At the DFT (r2SCAN) level, tetragonal Cu2 Pt5 Y3 in No. 127 shows a states at Fermi level with spin-orbit coupling of 0.41 per eV per atom and a cohesive energy with spin-orbit coupling of 5.53 eV/atom. At the DFT (r2SCAN) level, hexagonal Al3 Co1 Cu1 Hf3 Rh1 in No. 174 shows a states at Fermi level with spin-orbit coupling of 0.23 per eV per atom and a cohesive energy with spin-orbit coupling of 5.37 eV/atom.